Task: estimate the PBEsol on HSE06 geometries result for a complex of H in an interstitial position and a Si-on-C antisite in 4H-SiC (4H polytype, charge 0, spin 1/2, on the hexagonal site of C, about Cs symmetry, nucleus: Si with 4 C at 1.87 to 1.89 Å, 6.48 Å from the atom with the most spin) (remark: this charge is never the stable one).
Answer: spin-up minus spin-down electron count in the atom's Voronoi cell 0.014 electrons

Task: estimate the HSE result for a complex of a C-on-N substitution and a C-on-N substitution in β-Si3N4 (charge -1, spin 1/2, on the N site with 3 Si at a mean 1.73 Å and the N site with 3 Si at a mean 1.73 Å, about C3h symmetry, nucleus: Si with 3 N at 1.74 to 1.76 Å and 1 C at 1.78 Å, 1.78 Å from the atom with the most spin, mean of 6 alike) (remark: this charge is never the stable one).
Answer: spin-up minus spin-down electron count in the atom's Voronoi cell 0.013 electrons, net s-electron spin within the atom's projector augmented-wave sphere -0.002 electrons and atomic d spin population ρd (PAW sphere) 0.007 electrons

Q: What does PBEsol on HSE06 geometries give for Sc in an interstitial position in c-Si (charge +2, spin 1/2, about C3v symmetry, nucleus: Si with 4 Si at 2.33 to 2.35 Å, 4.82 Å from the atom with the most spin)?
A: The spin-up minus spin-down electron count in the atom's Voronoi cell is 0.004 electrons.

Q: What does DD-PBE0 on HSE06 geometries give for H in an interstitial position in polar orthorhombic HfO2 (Pca2_1, #29) (charge 0, spin 1/2, about C1 symmetry, nucleus: Hf with 7 O at 2.03 to 2.27 Å, 4.66 Å from the atom with the most spin) (remark: this charge is never the stable one; the electron may be partly the host's own)?
A: The spin-up minus spin-down electron count in the atom's Voronoi cell is 0.006 electrons.

Q: What does r²SCAN on HSE06 geometries give for Al on Sn's site next to a vacancy of O in rutile SnO2 (P42/mnm) (charge +2, spin 1/2, about Cs symmetry, nucleus: Sn with 6 O at 2.04 to 2.13 Å, 4.61 Å from the atom with the most spin, mean of 2 alike)?
A: The spin-up minus spin-down electron count in the atom's Voronoi cell is 0.000 electrons.

Task: estimate the DD-PBE0 on HSE06 geometries result for a complex of H in an interstitial position and an O-site vacancy in HfSiO4 (I4_1/amd, #141) (charge -2, spin 1/2, about C1 symmetry, nucleus: Hf with 1 H at 1.86 Å and 6 O at 2.20 to 2.64 Å, with the most spin).
Answer: spin-up minus spin-down electron count in the atom's Voronoi cell 0.355 electrons

Task: estimate the HSE result for an O interstitial in A-La2O3 (charge -1, spin 1/2, about C2h symmetry, nucleus: La with 8 O at 2.39 to 2.83 Å, 2.69 Å from the atom with the most spin, mean of 2 alike) (remark: this charge is never the stable one).
Answer: spin-up minus spin-down electron count in the atom's Voronoi cell -0.003 electrons, atomic p spin population ρp (PAW sphere) 0.001 electrons and atomic d spin population ρd (PAW sphere) -0.003 electrons

Q: What does DD-PBE0 on HSE06 geometries give for a Ga-site vacancy in cubic GaP (charge -2, spin 1/2, about C3v symmetry, nucleus: P with 3 Ga at 2.32 to 2.34 Å, 3.64 Å from the atom with the most spin, mean of 3 alike)?
A: The spin-up minus spin-down electron count in the atom's Voronoi cell is 0.038 electrons.

Task: estimate the DD-PBE0 on HSE06 geometries result for Cu in an interstitial position in α-Al2O3 (charge +3, spin 1, about S6 symmetry, nucleus: Cu with 6 O at 1.92 Å, part of the defect and with the most spin).
Answer: spin-up minus spin-down electron count in the atom's Voronoi cell 1.045 electrons

Q: What does r²SCAN on HSE06 geometries give for a Re-on-Si substitution in α-quartz SiO2 (charge -1, spin 2, about C2 symmetry, nucleus: Si with 4 O at 1.57 to 1.63 Å, 3.31 Å from the atom with the most spin, mean of 2 alike) (remark: the ground state is unsure)?
A: The spin-up minus spin-down electron count in the atom's Voronoi cell is 0.016 electrons.

Task: estimate the PBEsol on HSE06 geometries result for a complex of F in an interstitial position and a F-on-O substitution in InGaZnO4 (P2/m, #10) (Ga and Zn ordered in rows, charge +1, spin 1/2, on the O site with 2 Ga and 2 Zn at a mean 1.99 Å, about C1 symmetry, nucleus: F with 1 Ga at 1.83 Å, part of the defect, 4.05 Å from the atom with the most spin).
Answer: spin-up minus spin-down electron count in the atom's Voronoi cell 0.001 electrons

Q: What does HSE give for a complex of H in an interstitial position and a F-on-O substitution in monoclinic ZrO2 (P2_1/c, #14) (charge +1, spin 1/2, on the O site with 3 Zr at a mean 2.09 Å, about C1 symmetry, nucleus: F with 3 Zr at 2.21 to 2.29 Å, 1 H at 2.31 Å and 1 O at 2.49 Å, part of the defect, 2.23 Å from the atom with the most spin) (remark: this charge is never the stable one)?
A: The spin-up minus spin-down electron count in the atom's Voronoi cell is 0.010 electrons.

Task: estimate the HSE result for an In-site vacancy in zinc-blende InP (charge -1, spin 1, about C2v symmetry, nucleus: In with 4 P at 2.51 to 2.59 Å, 4.91 Å from the atom with the most spin, mean of 2 alike) (remark: a lower, rearranged state exists; the ground state is unsure).
Answer: spin-up minus spin-down electron count in the atom's Voronoi cell -0.001 electrons, net s-electron spin within the atom's projector augmented-wave sphere -0.001 electrons and atomic p spin population ρp (PAW sphere) -0.001 electrons

Task: estimate the DD-PBE0 on HSE06 geometries result for Cu on Ti's site in tetragonal SrTiO3 (I4/mcm) (charge -2, spin 1/2, about C1 symmetry, nucleus: Ti with 6 O at 1.80 to 2.06 Å, 3.86 Å from the atom with the most spin) (remark: some of the distortion may be the host's own).
Answer: spin-up minus spin-down electron count in the atom's Voronoi cell 0.004 electrons

Task: estimate the HSE result for C on N's site next to a vacancy of N in Si2N2O (Cmc21) (charge -1, spin 1/2, about C1 symmetry, nucleus: Si with 1 O at 1.64 Å and 2 N at 1.72 to 1.75 Å, with the most spin).
Answer: spin-up minus spin-down electron count in the atom's Voronoi cell 0.416 electrons, net s-electron spin within the atom's projector augmented-wave sphere 0.087 electrons, atomic p spin population ρp (PAW sphere) 0.136 electrons and atomic d spin population ρd (PAW sphere) 0.009 electrons

Q: What does DD-PBE0 on HSE06 geometries give for a Cu-on-Hf substitution in HfZrO4 (Pc, #7) (polar orthorhombic phase, Hf and Zr in alternate (001) planes, charge -2, spin 1/2, about C1 symmetry, nucleus: Zr with 7 O at 2.02 to 2.37 Å, 3.62 Å from the atom with the most spin)?
A: The spin-up minus spin-down electron count in the atom's Voronoi cell is 0.002 electrons.